DFT results

With r2SCAN on HSE06 geometries, we obtain for a substitutional Pt impurity in cubic diamond (C) (charge -2, spin 1, about C3v symmetry, nucleus: C with 4 C at 1.54 to 1.56 Å, 2.98 Å from the atom with the most spin, mean of 3 alike) (remark: the ground state is unsure) a net spin within the atom's Voronoi cell of 0.018 electrons.